Task: estimate the r2SCAN result for YAsSe [Pnma].
Answer: magnetization M 0.00 Bohr magnetons per atom

Task: estimate the r2SCAN result for orthorhombic Cs3NaTiO4 [Pnma].
Answer: density 4.30 g/cm3, ΔE vs. competing phases 0 meV per atom and cohesive energy of the solid 4.37 eV/atom

Q: What does r2SCAN give for CsInO2 [I-42d]?
A: The density is 5.52 g/cm3, the ΔE vs. competing phases is 2 meV per atom and the cohesive energy of the solid is 3.87 eV/atom.

Task: estimate the r2SCAN result for Pb5Zn8S8 [P3m1].
Answer: average volume per atom 23.0 Å³ per atom

Task: estimate the r2SCAN+rVV10 result for NaB2F7 [C2/c].
Answer: lowest zone-centre optical mode frequency 30 cm^-1 and wavenumber of the highest vibrational mode at the Brillouin zone center with TO–LO splitting 1307 cm^-1

Task: estimate the r2SCAN, from the Fermi surface result for tetragonal AlTi4N5 [P4/nmm].
Answer: ⟨ωp⟩ 5.72 eV

Task: estimate the PBEsol result for Sr2Rh2Ir3B4 [F222].
Answer: ωln 25.8 meV, clean-limit London penetration depth 77 nm, clean-limit coherence length 46 nm, superconducting gap variation over the Fermi surface 92 % and electron–phonon coupling constant times mean square phonon energy 970 meV²

Q: What does r2SCAN+D4 give for Lu2(CN2)Br4 [C2/m] (remark: without LO-TO splitting)?
A: The maximum zone-center phonon frequency (no LO-TO splitting) is 2034 cm^-1.

Task: estimate the linear response in PBEsol result for HfZnAl [Imma].
Answer: electron-phonon coupling constant 0.30

Task: estimate the r2SCAN+U result for rhombohedral yttrium nickelate [R-3].
Answer: magnetization M 0.20 Bohr magnetons per atom

Task: estimate the r2SCAN, from the Fermi surface result for hexagonal La7Pt3 [P63mc].
Answer: ⟨ωp⟩ 1.74 eV

Q: What does r2SCAN+rVV10 give for orthorhombic TlInCl2 [Amm2]?
A: The CBM effective mass is 0.37 m_0.

Q: What does HSE06 give for trigonal La4O5S [P-3m1]?
A: The calculated Eg^dir is 4.43 eV.

Task: estimate the r2SCAN result for rhombohedral Cu3Cd2Zn [R-3m].
Answer: density 9.07 g/cm3, ΔE vs. competing phases -2 meV per atom, cohesive energy of the solid 2.60 eV/atom and total density of states (TDOS) at EF 0.33 per eV per atom

Task: estimate the r2SCAN+rVV10 result for rhombohedral lithium nitrate [R-3c].
Answer: formation energy per atom -1.09 eV/atom
Experimentally, it has a formation enthalpy of -482.3 kJ/mol (trigonal, 298 K).

Task: estimate the r2SCAN+rVV10 result for tetragonal Pd2TiTe2 [I-42d].
Answer: ε_static (polaron model input) 20.8 and mode-averaged longitudinal polar-optical phonon energy 28 meV